Simulation summary

Formula & Space group & Case & Method & Formation energy [eV] \\
\hline
HfSi3O8 & C2/m & neutral Si vacancy (site 2 of 2), 24-atom cell, from the pure elements & PBEsol & 14.02 \\